DFT results

crystal, case, method, remark, result
an O vacancy with added N near the interface of SiO2 on Si(001) (model 3), 0.3 Å into the Si from interface 1, HSE06, one site in one model; not checked against measurements, "passivation reaction energy (negative if exothermic) exchanging atoms with N2 molecules (Fermi level at mid-gap of Si) -0.81 eV; passivation reaction energy (negative if exothermic) from NH3, releasing 3/2 H2 (Fermi level at mid-gap of Si) 0.30 eV"
an O vacancy with added N near the interface of amorphous HfO2 on amorphous SiO2, 5.5 Å into the amorphous HfO2 from interface 1, HSE06, one site in one model; a lower structure may be missing; not checked against measurements, "passivation reaction energy (negative if exothermic) exchanging atoms with N2 molecules (Fermi level at mid-gap of amorphous HfO2) 1.14 eV; passivation reaction energy (negative if exothermic) from NH3, releasing 3/2 H2 (Fermi level at mid-gap of amorphous HfO2) 2.25 eV"